{"formula": "pyrochlore bismuth pyrostannate", "sg": "Fd-3m, No. 227", "xc": "PBE0", "calculated band gap [eV]": 4.5, "experiment": "Bi2Sn2O7 (phase not stated): optical gap = 2.79 eV (powder, direct-transition Tauc plot, UV-vis diffuse reflectance)"}
{"formula": "SnZrHfTe₆", "sg": "P3m1, No. 156", "xc": "r2SCAN+D3(BJ)", "calculated band gap [eV]": 0.0}